Calculated properties

| formula | case | method | remark | kB T² d ln k_des/dT for molecular desorption at 250 °C [eV] | decadic logarithm of the molecular desorption rate constant in s⁻¹ at 150 °C | decadic logarithm of the molecular desorption rate constant in s⁻¹ at 250 °C | decadic logarithm of the molecular desorption rate constant in s⁻¹ at 350 °C |
|---|---|---|---|---|---|---|---|
| amorphous HfO2 with 6.7 OH per nm² | HfCl4 adsorbed on a full inhibitor layer of methanethiol (bound by MeSH + OH* → CH3S* + H2O; 3.3 per nm²), less one molecule per cell,, 1.19 nm² cell | transition-state theory on ωB97M-V//r²SCAN+rVV10 | not checked against measurements; one patch of a glass that a learned potential made; with estimated vibrations | 1.79 | -3.5 | 0.6 | 3.3 |